Simulation summary

V4Al23 (space group P63/mmc)
functional: RPBE//rev-vdW-DF2
formation energy from the elements: -0.17 eV per atom

Pd2Zn (space group Pnma, #62)
functional: rev-vdW-DF2
remark: not checked against measurements; counts from a falsely ferromagnetic state of an element
formation energy from the elements: -0.46 eV per atom